First-principles data

Q: What does MS-B86bl give for a 2D sheet of monoclinic Pt2Se3Te (P21/m) (1 monolayer)?
A: The valence band maximum below the vacuum level is 5.12 eV.

Experimentally, undoped Fe2TiO5 (pseudobrookite, Cmcm) has a band gap of 2.3 eV (single crystal, approximate value).
Q: What does r²SCAN give for Co substituting for Fe in Fe2TiO5 (C2/c) (1 in 8)?
A: The theoretical largest E_g near the Fermi energy is 0.761 eV and the theoretical gap between the highest occupied and lowest unoccupied levels is 0.761 eV.

Q: What does SevenNet-0+D3(BJ) (machine-learned potential) give for monoclinic lead manganese bromide (PbMnBr4) (P2/m)?
A: The shear modulus (VRH average) is 8.32 GPa, the Young's modulus (Voigt–Reuss–Hill average) is 21.38 GPa and the isotropic Poisson ratio (VRH) is 0.285.

Task: estimate the HSE06 result for a neutral missing iridium atom (site 2 of 3) in tetragonal Sr-Ir-Zn-Sn compound Sr2Ir4ZnSn3 (P-4m2) (vs. pure elements, 30 atoms/cell) (remark: doubtful: it includes the strain energy of another functional's geometry).
Answer: ΔE_f 1.02 eV

Task: estimate the PBEsol result for the (101) tetragonal K3OBr surface (P4/mbm) (10.6 Å thick film).
Answer: CBM depth below vacuum 1.02 eV

Q: What does SevenNet-l3i5 (machine-learned potential) give for tetragonal Cd4HgSeTe4 (I-4)?
A: The bulk modulus B_0 is 36 GPa.

Task: estimate the r2SCAN+D3(BJ)-ATM result for substitutional bismuth on the antimony site in tetragonal Ga4GeSb2Se (I-42m) (sublattice concentration 1/10).
Answer: substitutional energy 0.55 eV

Task: estimate the BEEF-vdW result for the (110) cubic Mn-Co-Al compound MnCo2Al surface (Fm-3m) (4.0 Å thick film) (remark: doubtful: it includes the strain energy of another functional's geometry).
Answer: specific surface energy 2.46 J m⁻²

Q: What does r²SCAN give for the (100) orthorhombic Ba-Co-Ga compound BaCo2Ga5 surface (Immm) (4.0 Å thick film)?
A: The density of states N(E) averaged over approximately E_F ± 0.2 eV is 0.603 states/eV per atom.

Task: estimate the r2SCAN+SOC result for the (101) surface of Ta6Mo (I4/mmm) (9.6 Å film) (remark: doubtful: it includes the strain energy of another functional's geometry).
Answer: specific surface energy 2.94 J m⁻²

Task: estimate the rVV10 result for Bi4TeSe5 (Cm).
Answer: volume 31.4 Å^3/atom

Q: What does r²SCAN give for a neutral missing nitrogen atom (next to 1 Mo and 5 Ta) in monoclinic tantalum molybdenum aluminum nitride (Ta2MoAlN2) (P21/m) (24-site supercell)?
A: The average outward movement of the atoms coordinating the defect site is -0.041 Å and the maximum host-atom displacement is 0.127 Å.

Task: estimate the PBEsol result for a neutral copper antisite on the antimony site (4-fold site) in tetragonal lanthanum copper palladium antimonide (LaCuPdSb2) (P4/nmm) (40-site supercell).
Answer: density of states N(E) averaged over approximately E_F ± 0.4 eV 0.417 states/eV per atom

Task: estimate the PET-OMat-S (machine-learned potential) result for Au6Cu5In (P2/m) (remark: without LO-TO splitting).
Answer: highest-frequency Γ mode without LO–TO splitting 185 1/cm

Task: estimate the OFR2 result for tetragonal platinum nickel silicide (PtNi3Si2) (P4mm).
Answer: density of states N(E) averaged over approximately E_F ± 0.4 eV 0.246 states/eV per atom

Task: estimate the HSE06 result for a film with its surfaces parallel to the (001) planes of yttrium scandium antimonide (YScSb2) (t_film ≈ 8 Å, surface ∥ parent {110}_cubic, outermost Sb → P).
Answer: CBM depth below vacuum 3.17 eV